Calculated properties

Compound & Symmetry & System & Functional & Remark & Result \\
\hline
monoclinic HfO2 & P21/c & Ba on Hf's site next to a vacancy of O, charge -2, on the O site with 3 Hf at 2.04 to 2.14 Å & r2SCAN & such values missed their lab check & initial-state shift in O 1s core-electron binding energy (ΔCEBE) from its perfect-crystal value, for a single atom 2.5 Å from the defect center -0.97 eV; initial-state O 1s core-level binding-energy shift relative to the perfect crystal (single atom 2.7 Å from the defect center, lower value of the 2 inequivalent sites at that distance) -1.08 eV; initial-state ΔE$_{B}$(O 1s) w.r.t. perfect crystal (one atom at r = 2.7 Å from defect center, higher-valued of 2 site types at this r) -0.12 eV; initial-state O 1s core-level binding-energy shift relative to the perfect crystal (single atom 2.8 Å from the defect center, lower value of the 2 inequivalent sites at that distance) -0.80 eV; initial-state ΔE$_{B}$(O 1s) w.r.t. perfect crystal (one atom at r = 2.8 Å from defect center, higher-valued of 2 site types at this r) -0.70 eV; initial-state shift in O 1s core-electron binding energy (ΔCEBE) from its perfect-crystal value, for a single atom 2.9 Å from the defect center -0.22 eV \\
monoclinic ZrO2 & P21/c & Al on Zr's site next to C on O's site, charge +3, on the O site with 3 Zr at 2.05 to 2.16 Å & r2SCAN & such values missed their lab check & initial-state O 1s core-level binding-energy shift relative to the perfect crystal (single atom 1.9 Å from the defect center, lower value of the 2 inequivalent sites at that distance) 2.48 eV; initial-state ΔE$_{B}$(O 1s) w.r.t. perfect crystal (one atom at r = 1.9 Å from defect center, higher-valued of 2 site types at this r) 2.73 eV; O 1s core-electron binding energy shift ΔCEBE referenced to defect-free bulk (initial-state model, mean of 2 atoms at a distance of 2.4 Å from the defect centre) 0.40 eV; O 1s core-electron binding energy shift ΔCEBE referenced to defect-free bulk (initial-state model, mean of 2 atoms at a distance of 2.7 Å from the defect centre) 0.47 eV; initial-state O 1s core-level binding-energy shift relative to the perfect crystal (single atom 3.2 Å from the defect center, lower value of the 2 inequivalent sites at that distance) 0.61 eV; initial-state ΔE$_{B}$(O 1s) w.r.t. perfect crystal (one atom at r = 3.2 Å from defect center, higher-valued of 2 site types at this r) 0.73 eV \\